Calculated properties

Crystal; Symmetry; Theory; Formation energy [eV atom⁻¹]
B1 Ba1 P1 Ru2; I4mm; DFT-PBEsol; -0.64